First-principles data

formula & space group & functional & remark & energy of mixing from Tl2CuCl2Br2 and In2CuCl2Br2 in the I4/mmm structure [meV/atom] \\
\hline
orthorhombic TlInCuCl₂Br₂ & No. 63 & OFR2 & doubtful: it includes the strain energy of another functional's geometry & -2.409 \\